DFT results

1. HfZr2TiN2 (space group Amm2), substitutional O on the N site (next to 2 Hf, 2 Ti and 2 Zr), 1 in 8: PBEsol density of states within about 0.4 eV of the Fermi level 0.510 states/eV per atom
2. 2H-WSSe, 2D slab, 3 layers: PBE+D3(BJ) hole mass (harmonic mean over directions) 1.012 m_e
3. HfZrCN (space group P3m1), substitutional Ti on the Hf site, 1 in 9: r²SCAN substitution energy 0.58 eV
4. V2CO2 (space group I-4m2), 2D slab, 3 layers: LDA work function 5.64 eV